## Ba2Cu2O3 in C2/m
DFT (r2SCAN) results
calculated density: 5.05 g/cm^3
energy relative to competing phases: 41 meV atom⁻¹
cohesive energy of the solid: 4.75 eV/atom

## BaMg3TiN4 in Cm
DFT (r2SCAN) results
calculated density: 4.16 g/cm^3
energy relative to competing phases: -11 meV atom⁻¹
cohesive energy of the solid: 4.65 eV/atom

## GeSeS in I212121
r2SCAN+rVV10 results
calculated density: 4.04 g/cm^3
energy relative to competing phases: 4 meV atom⁻¹
cohesive energy of the solid: 3.63 eV/atom
measured: GeSeS (α): density 4 g/cm³

## C6O3N6 in P212121
r2SCAN+rVV10 results
calculated density: 1.60 g/cm^3
energy relative to competing phases: 260 meV atom⁻¹
cohesive energy of the solid: 5.75 eV/atom

## NaNi2H3S2O10 in C2/m
r2SCAN+U results
calculated density: 3.46 g/cm^3
energy relative to competing phases: -8 meV atom⁻¹

## Sr2In2S5 in P-3m1
r2SCAN+rVV10 results
calculated density: 3.88 g/cm^3
energy relative to competing phases: 96 meV atom⁻¹
cohesive energy of the solid: 4.20 eV/atom

## LaCo2Ga9 in P6/mmm
DFT-PBEsol results
calculated density: 7.37 g/cm^3
energy relative to competing phases: 37 meV atom⁻¹
total density of states (TDOS) at EF: 0.35 per eV per atom

## SrCuSeF in P4/nmm
DFT (r2SCAN) results
calculated density: 5.70 g/cm^3
energy relative to competing phases: -14 meV atom⁻¹
cohesive energy of the solid: 4.53 eV/atom

## ScCoGe in Pnma
DFT-PBEsol results
calculated density: 6.58 g/cm^3
energy relative to competing phases: -60 meV atom⁻¹
total density of states (TDOS) at EF: 0.48 per eV per atom

## FeGa2S4 in P-3m1
r2SCAN+rVV10 results
calculated density: 3.85 g/cm^3
energy relative to competing phases: 27 meV atom⁻¹

## SiAsS in P-1
r2SCAN+rVV10 results
calculated density: 3.22 g/cm^3
energy relative to competing phases: 67 meV atom⁻¹
cohesive energy of the solid: 4.01 eV/atom

## CaAs in P-62m
rev-vdW-DF2 results
calculated density: 3.68 g/cm^3
energy relative to competing phases: -29 meV atom⁻¹
total density of states (TDOS) at EF: 0.09 per eV per atom